DFT-r2SCAN run on AlNi2Si (P6_3/mmc) finished: phonon energy below which half of the resistivity at 77 K lies = 21 meV